DFT results

formula & space group & system & measured & method & remark & result \\
\hline
LaSn2Pb & P4/mmm, no. 123 & - & - & PBE & - & volume 29.0 Å³ per atom \\
(010) MgSc2GeO6 surface & P21/c, no. 14 & 8.0 Å thick & - & HSE06 & - & calculated smallest direct gap 4.529 eV \\
Ti4VCrC4 & P-1, no. 2 & - & - & LDA & - & lattice constant a 2.962 Å; lattice constant b 5.133 Å; lattice constant c 7.193 Å \\
4H-Cu & P63/mmc & (0001) surface, 10.4 Å film & Cu (Fm-3m): work function 4.7 eV (approximate value, photoelectric) & PBEsol & doubtful: the k-mesh, or the interpolation on it, may be too coarse & work function 5.01 eV \\
Li2F & P-3m1 & (11-20) surface, 7.2 Å film & - & RPBE & - & density of states within about 0.2 eV of the Fermi level 0.201 states/eV per atom \\
Ca2TiNbO6 & P4/mmm, no. 123 & - & - & MACE-MPA-0 (machine-learned potential) & - & energy of formation -3.02 eV per atom \\
(11-20) Ge2SiC surface & R3m, no. 160 & 3.5 Å thick & - & LDA & - & surface energy 0.87 J/m² \\
Hf2Sn3S7Se3 & P3m1, no. 156 & - & - & PET-OMAD-S+D3(BJ) (machine-learned potential) & - & energy of formation -0.95 eV per atom \\